DFT results

Q: What does PBE0-D3(BJ) give for gaseous WO2Cl?
A: The center-to-ligand W-Cl distance is 2.26 angstrom, the center-to-ligand W-O distance is 1.692 angstrom, the IAO partial charge of the central W atom is 1.50 e and the atoms-in-molecules (AIM) charge of the central W is 2.32 e.

Q: What does ωB97X-D3(BJ) give for the abstraction reaction WOCl4 + H → WOCl3 + HCl in the gas phase?
A: The r(W–Cl) of the reacting bond in the first reactant is 2.28 angstrom, the MBO of the reacting W–Cl bond in reactant 1 is 1.10 and the W partial charge in the first reactant (Hirshfeld scheme) is 0.69 e.

Q: What does ωB97X-D3(BJ) give for an intermediate in the gas-phase ligand metathesis WCl6 + BH3 → WHCl5 + BH2Cl (spin singlet, original and newly formed bonds coexisting)?
A: The W–Cl separation for the bond that undergoes scission in the reaction is 2.54 angstrom, the Mayer bond order of the W–Cl bond broken in the reaction is 0.54, the B–H separation for the bond that undergoes scission in the reaction is 1.35 angstrom, the Mayer bond order of the B–H bond broken in the reaction is 0.37, the W–H distance (bond formed in the reaction) is 1.80 angstrom and the W-H Mayer bond order (bond formed by the reaction) is 0.51.

Task: estimate the ωB97X-D3(BJ) result for the gas-phase WCl5···SiH2I2 adduct formed prior to ligand exchange to WCl4I and SiH2ClI (multiplicity: doublet).
Answer: W–Cl separation for the bond that undergoes scission in the reaction 2.34 angstrom, Mayer bond order of the W–Cl bond broken in the reaction 0.98, Si–I separation for the bond that undergoes scission in the reaction 2.46 angstrom, Mayer bond order of the Si–I bond broken in the reaction 0.99, W–I distance (bond formed in the reaction) 2.89 angstrom and W-I Mayer bond order (bond formed by the reaction) 0.46